Simulation summary

Compound  Case  Method  Remark  Result
unsupported (001) nanosheet comprising 6 cationic layers of m-ZrO2 (P21/c)  2×1 cell, bare, 1 Sr_Zr + 1 V_O per 54 Å² cell, dopants in the second cation layer  r²SCAN+rVV10  not checked against measurements  mean Sr ECoN 6.4; average Sr bond length 2.465 angstrom; average Bader charge of Sr 1.59 e; d_min(Sr–V_O) 1.91 angstrom; average bond vector change in regions remote from the dopants 0.01 angstrom
unsupported (0001) film of hexagonal (P-3m1) La2O3, 6 cation layers thick  hkl for a, b, c = 3.9, 3.9, 6.1 Å, (2×2) lateral supercell, no adsorbates, 2 Sr_La and 1 V_O in each 53 Å² surface cell, dopants in the first subsurface cation layer  r²SCAN+rVV10  not checked against measurements  mean Sr ECoN 5.5; average Sr bond length 2.509 angstrom; average Bader charge of Sr 1.55 e; d_min(Sr–Sr) 3.86 angstrom; d_min(Sr–V_O) 2.43 angstrom; average bond vector change in regions remote from the dopants 0.03 angstrom